Simulation summary

Formula & Symmetry & Method & Formation energy [eV per atom] \\
\hline
CoLaBaSe$_{4}$ & I4mm & r2SCAN meta-GGA & -1.51 \\
Ga2AlBAs4 & P3m1 & r2SCAN meta-GGA & -0.24 \\